DFT results

r²SCAN+rVV10 predicts that AgBiF6Rb2 (#225) has a formation energy from the elements of -2.5 eV atom⁻¹.